When Bi2MgO4 (space group C2/m) is calculated with HSE06 hybrid DFT, the calculated lowest direct bandgap is 3.74 eV and the calculated band gap in the presence of spin-orbit coupling is 3.15 eV.
When a (20-1)-oriented surface of intermetallic SrPt2Al3 (space group #12) is calculated with the study of adsorption in HSE06+D4 (starting from r²SCAN's structures), the ΔE_ads(OH) at the HSE06-D4 level is -1.74 eV, the ΔE_Cl* (HSE06+D4) is -2.34 eV and the E_ads(Cl) − E_ads(OH) (HSE06+D4) is -0.60 eV.